{"compound": "Ti3TaC4 (100)", "space_group": "Pm-3m", "method": "the study of adsorption in HSE06 (starting from r2SCAN's structures)", "E_ads(H) from HSE06 [eV]": -0.33}
{"compound": "OsIrSiP7 (14-1)", "space_group": "P2_1", "method": "r2SCAN", "remark": "may be polar", "surface energy γ [J m-2]": 1.42}
{"compound": "SnGeTe2", "space_group": "Pmc21", "method": "r2SCAN+rVV10", "shear modulus G [GPa]": 16, "Young's modulus of elasticity [GPa]": 40}
{"compound": "zinc-blende InAs", "space_group": "F-43m", "method": "the study of doping limits (r2SCAN+rVV10, against HSE06's band edges)", "CBM energy minus n-type Fermi-level pinning energy [eV]": -1.23, "p-type Fermi-level pinning energy above the valence-band maximum [eV]": -0.78}
{"compound": "Sr3Sn2Se5", "space_group": "C2/m", "system": "neutral selenium vacancy (V_Se), Se-rich limit", "method": "r2SCAN+rVV10", "E_form [eV]": 3.44}
{"compound": "AgGaP2S6", "space_group": "C2", "method": "r2SCAN+rVV10", "bulk modulus K [GPa]": 35}
{"compound": "CrMoO3", "space_group": "R-3", "method": "r2SCAN+U", "bulk modulus K [GPa]": 214}
{"compound": "X2-Sc2SiO5", "method": "DD-RSH-CAM", "calculated bandgap difference (lowest direct − fundamental, DD-RSH-CAM) [eV]": 0.04}